{"compound": "cubic C(100)/HfO2(010) (Pbca) junction, fit 2", "method": "r2SCAN+rVV10 with HSE06 band edges", "band offset VBM(C) − VBM(HfO2) [eV]": 3.61, "band offset CBM(C) − CBM(HfO2) [eV]": 2.90, "experiment": "C on HfO2: Schottky barrier for electrons 2.05 eV (graphene contact); the interface of C with HfO2: valence band offset 2.6 eV (C's edge is the higher, 120 C ALD film on H-terminated diamond)"}
{"compound": "CaLa2Bi2", "space_group": "P4/mbm", "method": "DFT (r2SCAN)", "magnetic moment [μ_B/atom]": 0.00}
{"compound": "WTeSe/SnSe bilayer", "method": "r2SCAN+rVV10 with HSE06 band edges", "remark": "this method failed a lab check: barrier for holes", "band offset VBM(SnSe) − VBM(WTeSe) [eV]": 0.670}
{"compound": "TaIr3(110)/Sr3Sn2O7(100) junction", "method": "r2SCAN+rVV10", "minimum atom–atom distance between film and substrate [angstrom]": 1.84, "interface dipole Δ [eV]": 2.57}
{"compound": "Nb5Te4(110)/tetragonal BaTiO3(210)", "method": "r2SCAN+rVV10 with HSE06 band edges", "remark": "this method failed a lab check: a barrier's change between two metals on one substrate", "Schottky barrier to the conduction band [eV]": 0.105, "Schottky barrier to the valence band [eV]": 3.18}
{"compound": "InxGa1−xP (x = 0.75)–InxAl1−xP (x = 0.75) heterointerface (substrate: InP(001))", "method": "HSE06 + SOC", "band offset CBM(In0.75Al0.25P) − CBM(In0.75Ga0.25P) [eV]": 0.291, "band offset VBM(In0.75Ga0.25P) − VBM(In0.75Al0.25P) [eV]": 0.130, "calculated band gap of In0.75Ga0.25P [eV]": 1.34, "calculated band gap of In0.75Al0.25P [eV]": 1.76}
{"compound": "TiB2(10-12)/Cu2MgSiS4(010) junction", "method": "r2SCAN+rVV10", "remark": "this method failed a lab check: work of separation", "work of separation [J m-2]": 2.16}
{"compound": "LaSe(100)/BeO(10-10) junction", "method": "r2SCAN+rVV10", "minimum atom–atom distance between film and substrate [angstrom]": 2.45, "interface dipole Δ [eV]": -0.237}
{"compound": "P63/mmc MoTe2(0001) on F-43m YNiBi(110)", "method": "r2SCAN+rVV10", "work of separation [J m-2]": 0.763, "minimum atom–atom distance between film and substrate [angstrom]": 2.48, "interface dipole Δ [eV]": 0.692}
{"compound": "Sr2Ru3O10(100)/Cu(110) junction", "method": "r2SCAN+rVV10", "work of separation [J m-2]": 1.83, "minimum atom–atom distance between film and substrate [angstrom]": 1.85, "Φ(Sr2Ru3O10) − Φ(Cu) [eV]": -0.368}
{"compound": "Ir4Si5(001)/YTaO4(010) junction", "method": "r2SCAN+rVV10", "minimum atom–atom distance between film and substrate [angstrom]": 1.78, "interface dipole Δ [eV]": 0.950}
{"compound": "I4/mmm In(110) on Fm-3m PaN(110)", "method": "r2SCAN+rVV10", "work of separation [J m-2]": 1.68, "minimum atom–atom distance between film and substrate [angstrom]": 2.43, "Φ(In) − Φ(PaN) [eV]": 1.38}